DFT results

* Pd2InAl (No. 123), temperature: 1200: PET-MAD, by classical dynamics mean linear thermal expansion coefficient from 300 to 1200 K by molecular dynamics with a universal interatomic potential 19.5 ppm/K
* Na17BaMg18RhBi17 (No. 8): r2SCAN+rVV10 volume 28.4 A^3/atom
* CaZnMoO5 (C2/m): r2SCANh ΔEf -2.32 eV/atom
* Ti3Si2N6 (No. 166), spin-restricted: r2SCAN volumetric mass density 4.24 g/cc, atomisation energy per atom 6.27 eV/atom, density of states at the Fermi energy 0.23 per eV per atom
* TiGe2O6 (No. 31): r2SCAN volume 9.7 A^3/atom
* Hg2InBi5 (No. 8): r2SCAN+rVV10 volume 30.1 A^3/atom
* CaPtSn (P-62m), (11-21) surface, slab: large: RPBE ΔE_H (RPBE) -0.21 eV, ΔE_ads(CH3) at the RPBE level 0.82 eV, H adsorption energy minus CH3 adsorption energy (RPBE) -1.03 eV
* Ca2As (No. 139), interstitial H: r2SCAN+rVV10, against HSE06's band edges formation energy of H_i⁺ at the VBM -0.59 eV
* Cu3Ir4O12 (No. 204): r2SCAN ΔEf -0.79 eV/atom
* Cd3Al7B12 (No. 187): r2SCAN mean surface energy of the equilibrium morphology 0.60 J/m2, percentage of total facet area from the dominant form in the equilibrium morphology 62 %, flatness of the equilibrium crystal habit 4.64
* Co8Si (I4/mmm): r2SCAN magnetic moment per atom 1.54 Bohr magnetons per atom
* A-type Nd2O3, O vacancy defect: the study of a defect in HSE06 (with r2SCAN's lattice and size correction) (remark: 4f levels left out) HSE06 donor ionization energy 1.04 eV
* InS (P-3m1): r2SCAN+rVV10 K0 30 GPa
* B3ON2F (P21): r2SCAN+rVV10 G-modulus 27 GPa, E-modulus 69 GPa
* Ba6Sr4Ac2Cu3O6N6 (Immm): r2SCAN K0 75 GPa
* CdZnSn2O6 (No. 2): HSEsol calculated band gap Eg 3.11 eV
* SrSn2N2 (No. 166): r2SCAN+rVV10 G-modulus 26 GPa, E-modulus 65 GPa
* Y7H2O7F5 (No. 146): HSE06 calculated band gap Eg 5.26 eV
* (001) Pd3Tl surface (No. 25): r2SCAN adsorption energy of the undissociated H2O molecule with the r²SCAN meta-GGA -0.43 eV
* Ta8Au4N3 (P2/m): r2SCAN magnetic moment per atom 0.00 Bohr magnetons per atom
* LuHfO3Br (P21/c): r2SCAN K0 48 GPa
* In2Se5 (No. 5): r2SCAN+rVV10 volume 28.2 A^3/atom
* cubic Lu2Ge2O7: HSE06 magnetic moment per atom 0.00 Bohr magnetons per atom
* Lu4GeC2 (No. 166): r2SCAN+D4 (remark: the magnetic order is undecided) site magnetic moment (max.) 0.02 μB, saturation magnetization 0.04 T, absolute DOS spin polarization at EF 12 %
* GdZr6NbO16 (P1): r2SCAN G-modulus 75 GPa, E-modulus 199 GPa
* BaGe3 (P63/mmc), (10-11) surface: r2SCAN+rVV10 WF 3.63 eV
* La3InTe2 (Immm): r2SCAN+rVV10 K0 54 GPa
* (001) Ni2V4MoO15 surface (No. 12): r2SCAN+rVV10 ionization potential (semilocal DFT) 8.80 eV, semilocal electron affinity χ = E_vac − EC 6.97 eV
* Li3In17N18 (No. 6): r2SCAN volume 14.8 A^3/atom
* orthorhombic NdCoO3 (Pnma), (100) surface, no spin: r2SCAN surface formation energy 1.69 J/m2
* Al2Cr3O12 (No. 60): HSE06 calculated band gap Eg 3.58 eV
* BaPdCd2 (No. 63): r2SCAN magnetic moment per atom 0.00 Bohr magnetons per atom